Calculated properties

| compound | space group | system | functional | remark | result |
|---|---|---|---|---|---|
| Sc single atom on free-standing 1L h-BN with a four-atom vacancy cluster (one N plus three neighbours) whose 6 rim atoms are substituted by O | - | - | r2SCAN+rVV10 | this method missed its lab check | adsorption energy at the most stable site, relative to the isolated atom (positive = bound) 1.59 eV; transition-state energy relative to the isolated atom, for passage through the sheet -1.35 eV; energy relative to bulk Sc at its deepest site 2.61 eV; energy relative to bulk Sc at the transition state for passing through 2.85 eV; energy of the lowest-energy site referenced to the adatom on the pristine sheet -0.94 eV; energy difference between the penetration transition state and an adatom on the pristine sheet, positive if the transition state is higher -0.70 eV |
| the gas-phase oxidative addition Pt(CH3)2(CO) + SiH2Cl2 → PtH(SiHCl2)(CH3)2(CO) | - | - | CCSD(T)//ωB97X-D3(BJ) | the same calculation in ωB97M-V missed its lab check on transition metals' reaction enthalpies; the bond is only partly broken in the product | ΔrH(298 K) -94.2 kJ mol⁻¹ |
| amorphous Ga-Zn oxide (Ga:Zn = 1:2) | - | O atom (of a hydroxyl; neighbours Zn at 1.88 Å (which has 4 O), Zn at 1.90 Å (3 O); H at 0.973 Å; 0.97 Å from the defect) at interstitial H (charge -1; as a hydroxyl; nearest metals Zn at 2.4 Å, Zn at 2.4 Å, Ga at 2.5 Å, Zn at 2.9 Å and Zn at 3.1 Å) | HSE06 on r2SCAN geometries | such values missed their lab check; a learned potential made the glass; metals trap two of the electrons, and in HSE06 such forms are almost never as stable as charge +1; includes a lasting rearrangement of the glass | C_Q (e²qQ/h) of ¹⁷O -6.50 MHz; quadrupolar asymmetry parameter ηQ 0.81 |
| tungsten disilicide | I4/mmm | vacancy-mediated Rh diffusion, Si-site substitutional–vacancy pair, vacancy also on the Si site | r2SCAN | this method missed its lab check; may not be converged with the cell's size; an upper bound | Ea for diffusion at constant cv 0.60 eV |
| the first intermediate in the aqueous cleavage of the Ga-As bond of Ga(OH)2(H2O)-AsH2 (a cluster model of GaAs) by HCl | - | 3 further explicit waters, etchant at 1 mol/L, its parts already together, a path on which the metal first binds the new group; at this point: with the bond whole and a new group other than water on the metal | B3LYP-D4/C-PCM | - | interatomic distance r(Ga-As) for the bond to the departing group 2.426 angstrom; interatomic distance between Ga and Cl in the new bond 2.254 angstrom; bond angle between the newly attached and departing groups 117 degrees |
| cleavage of adsorbed cyclo[CH(SiCl)CHCHCHCH] into adsorbed cyclopentadienyl and adsorbed SiCl on the mixed Si/Ti-terminated Ti5Si3(0001) surface | - | - | harmonic transition-state theory on r2SCAN+rVV10//rev-vdW-DF2 | the same calculation in rev-vdW-DF2 missed its lab check on barriers; run without spin, with rev-vdW-DF2's change with spin added; the program warned about an electronic state; only an estimate, as no saddle converged | log10 k_fwd (s⁻¹) at 200 °C 12.2; log10 k_fwd (s⁻¹) at 300 °C 12.6; log10 k_fwd (s⁻¹) at 400 °C 12.8; log10 of the reverse rate constant in s⁻¹ at 300 °C, per site at unit coverages 4.4 |
| RuCl4 on Al-terminated RuAl(100) with 5.6 Cl atoms per nm² preadsorbed | - | lateral cell area: 1.07 nm² | RPBE//rev-vdW-DF2 | the same calculation in rev-vdW-DF2 missed its lab check on clean surfaces; the search may have missed a lower arrangement of the layer | chemisorption or physisorption energy (negative if bound) -2.48 eV; ΔE_ads relative to the clean surface (positive = weaker adsorption) 3.02 eV |
| fully OH-passivated Si(111) (one group on each first-layer atom) | - | band of the Si-O stretch of OH bonded to Si (one mode per cell), A_cell = 1.2 nm² | rev-vdW-DF2 | an idealized termination | band position (harmonic approximation) 822 1/cm |
| amorphous mixed oxide of indium, gallium and zinc in the atomic proportions 1:4:1 | - | O atom (bonded to 1 In and 2 Ga at 1.86 to 2.14 Å), non-defective cell, melt-quench realization 6 | HSE06 on r2SCAN geometries | such values missed their lab check; a learned potential made the glass | C_Q (e²qQ/h) of ¹⁷O 5.87 MHz |
| CH2OH(ads) on F-precovered Mo(321) with an F areal density of 10.8 × 10^14 cm⁻² | - | lateral cell area: 1.11 nm² | RPBE//rev-vdW-DF2 | the same calculation in rev-vdW-DF2 missed its lab check on clean surfaces | reaction energy to form it from the gases CH4, H2O and H2 2.33 eV; ΔE_ads relative to the clean surface (positive = weaker adsorption) 1.35 eV |
| InP(110) + 10.9 H/nm² (adsorbed on the bare surface) | - | A = 1.47 nm² per surface cell | r2SCAN+rVV10 | a rebuilt layer, which a real surface needn't reach; this method missed its lab check on level shifts | shift of the vacuum level from the unmodified surface, relative to the potential deep in the slab -0.72 eV |
| the reaction Si2Cl6* → SiCl2SiCl3* + Cl* on Si-terminated NbSi2(10-12) precovered with 5.2 Br per nm² | - | 1.53 nm² cell | harmonic transition-state theory on RPBE//rev-vdW-DF2 | the surface itself rearranges; DFT didn't follow the whole path; may be too fast, as any rise to the separated fragments isn't counted; the reactant is unbound in this method, so this means little | log10 k_fwd (s⁻¹) at 200 °C -5.7; log10 k_fwd (s⁻¹) at 300 °C -2.6; log10 k_fwd (s⁻¹) at 400 °C -0.5 |
| titanium monosilicide | Pnma | interstitial Rh (Rh_i) diffusion, b < c < a | r2SCAN | not checked against measurements | migration energy along [010] 1.47 eV; migration barrier in all three dimensions 1.63 eV; transition-state solution energy of Rh, highest saddle, vs. elemental bulk Rh 4.06 eV |
| hexagonal gallium nitride | - | F–Fe complex (F_i–Fe_Ga), charge -1, spin 5/2, about Cs symmetry, nucleus: Fe with 1 F at 1.95 Å and 4 N at 1.98 to 2.06 Å, part of the defect and with the most spin | DD-PBE0 on HSE06 geometries | transition-metal guests' couplings missed their lab check; the orbital term is left out, and may be large | ⁵⁷Fe Fermi contact coupling -16.3 MHz; anisotropic ⁵⁷Fe hyperfine coupling constant b (A∥ = a + 2b) 0.11 MHz |
| acid-assisted hydrolytic rupture of the Si–Cl bond in Si(SiH3)3–Cl (a cluster mimicking halogen-etched silicon) by the H3O⁺ ion in aqueous media | - | 2 added explicit waters, c(etchant) = 1 mol/L, along the associative path | LC-ωPBE-D3(BJ)/SMD//B3LYP-D4 | this method missed its lab check; probably too high, as the hydronium must stay beside the bond | relative Gibbs energy of the pre-reactive complex (25 °C, separated reactants as zero) 33.4 kJ mol⁻¹; Gibbs energy of the addition intermediate at 25 °C measured from the isolated reactants 74.6 kJ mol⁻¹; relative free energy of the product complex (PC) at 25 °C, with the sum of the isolated reactants set to zero 75.0 kJ mol⁻¹ |
| reaction Ti(C6H6)2(g) + 3/2 N2H4(g) → TiN(s) + 2 C6H6(g) + 2 NH3(g) | - | - | RPBE//rev-vdW-DF2 | this method missed its lab check, putting depositions too far uphill | electronic reaction energy ΔEr -5.70 eV; ΔG at 200 °C with each gas at 1 bar -6.71 eV; ΔG at 300 °C with each gas at 1 bar -6.90 eV; ΔG at 400 °C with each gas at 1 bar -7.09 eV |
| gas-phase oxidative addition Mo(EtCp)2 + HCl → MoH(EtCp)2Cl | - | - | ωB97X-D3(BJ) | - | distance in the product between the formerly bonded Cl and H atoms 2.68 angstrom; MBO of the broken Cl–H bond in the product 0.00; length of the new molybdenum–chlorine bond in the reaction product 2.46 angstrom; MBO of the newly formed Mo–Cl bond in the product 0.81; length of the new molybdenum–hydrogen bond in the reaction product 1.65 angstrom; MBO of the newly formed Mo–H bond in the product 0.83 |
| the reaction SiH2Cl2* → SiH2Cl* + Cl* on Ni/Si-terminated NiSi(111) precovered with 1.9 Me-amd per nm² | - | 1.54 nm² cell, Me-amd: N,N'-dimethylacetamidinate | harmonic transition-state theory on r2SCAN+rVV10//rev-vdW-DF2 | the same calculation in rev-vdW-DF2 missed its lab check on clean surfaces' barriers; an adsorbed state may be short-lived; the search may have missed a lower arrangement of the layer; getting through the layer probably has a higher barrier; an earlier saddle may be higher | log10 k_fwd (s⁻¹) at 200 °C 13.0; log10 k_fwd (s⁻¹) at 300 °C 12.7; log10 k_fwd (s⁻¹) at 400 °C 12.5 |
| monoanion [Zr(C6H5O7)(OH)2(H2O)2]⁻ in water solution | - | capped octahedral, singlet, ligand bound by 1 alcohol O and 2 carboxyl O, protonated at carboxyl O; ligand, in any protonation state: citrate | ωB97M-V/SMD//B3LYP-D4 with no outer waters | - | Wiberg index of the Zr–O_alc bond to the ligand 0.62; lowest Wiberg bond index (WBI) among the Zr–carboxyl O bonds 0.37; highest Zr–O(carboxyl) Wiberg bond order 0.42; smallest WBI between Zr and coordinated OH⁻ 0.77; Zr–OH Wiberg bond order (highest value) 0.79; smallest Wiberg bond order among the Zr–OH2 bonds 0.29 |
| monoclinic zirconia | - | Ta–N complex (Ta_Zr–N_O), charge -1, spin 1/2, on the O site with 4 Zr at a mean 2.21 Å, about C1 symmetry, nucleus: Zr with 7 O at 2.05 to 2.29 Å, 3.48 Å from the atom with the most spin | DD-PBE0 on HSE06 geometries | - | Voronoi spin population of the atom 0.009 electrons |
| loss of one H atom from adsorbed CH2C(CH2)NH to the Hf/N-terminated HfN(100) surface, leaving CH2C(CH2)N* and H* | - | - | r2SCAN+rVV10//rev-vdW-DF2 | not checked against measurements | ΔE of reaction with adsorbates at infinite separation -0.06 eV |
| reaction Pt(CH3)2(CO)2* + H* → Pt(CH3)(CO)2* + CH4* on the Pt(111) surface | - | - | harmonic transition-state theory on RPBE//rev-vdW-DF2 | - | log10 of the forward reaction rate per site in s⁻¹ at unit coverages and 200 °C 4.4; log10 of the forward reaction rate per site in s⁻¹ at unit coverages and 300 °C 6.0; log10 of the forward reaction rate per site in s⁻¹ at unit coverages and 400 °C 7.2 |
| amorphous InGaO_x (In/Ga = 3/1) | - | O atom (of those within 4 Å) whose 1s level changes most at an O vacancy (charge +2) | r2SCAN with a full core hole | such values missed their lab check; a learned potential made the glass; some sites aren't minima in HSE06; some sites include a lasting rearrangement of the glass | 1σ of the O K-edge XANES centroid (N = 35 sites) 0.29 eV; spectral centroid Ec of the O K-edge absorption over 528–548 eV at 1 eV broadening, calibrated using the measured ZnO peak and averaged over the 7 sites with 2 In + 1 Ga coordination 538.51 eV; spectral centroid Ec of the O K-edge absorption over 528–548 eV at 1 eV broadening, calibrated using the measured ZnO peak and averaged over the 6 sites with 2 In + 2 Ga coordination 538.47 eV; O K-edge XAS centroid (528–548 eV, 1 eV broadening, calibrated to the measured ZnO peak, averaged over the 6 O sites bonded to 3 In) 538.30 eV; spectral centroid Ec of the O K-edge absorption over 528–548 eV at 1 eV broadening, calibrated using the measured ZnO peak and averaged over the 6 sites with 3 In + 1 Ga coordination 538.25 eV; O K-edge XAS centroid (528–548 eV, 1 eV broadening, calibrated to the measured ZnO peak, averaged over the 8 O sites bonded to 4 In) 538.06 eV |
| the gas-phase ligand exchange YCl3 + AlH(CH3)2 → YHCl2 + Al(CH3)2Cl | - | - | collision-limit rate theory on PBE0-D3(BJ)//ωB97X-D3(BJ) | not checked against measurements; no saddle was found, and the real rate may be far lower; the pair may be trapped as a complex | log10 of an upper bound on the high-pressure-limit rate coefficient in cm³ molecule⁻¹ s⁻¹ at 100 °C -17.2; log10 of an upper bound on the high-pressure-limit rate coefficient in cm³ molecule⁻¹ s⁻¹ at 200 °C -15.3; log10 of an upper bound on the high-pressure-limit rate coefficient in cm³ molecule⁻¹ s⁻¹ at 300 °C -14.1; log10 of an upper bound on the high-pressure-limit rate coefficient in cm³ molecule⁻¹ s⁻¹ at 400 °C -13.2 |